Within r2SCAN, F interstitial defect in a low-density amorphous InGaZnO4 network (5.24 g cm⁻³) (fluoride site at q = -1, bond lengths F–Zn 2.01 Å and F–In 2.16 Å, EF at the CBM, referenced to ½F2) (remark: a learned potential made the glass; not checked against measurements; one site in one model) is found to have an E_form, charge state -1 of -3.57 eV.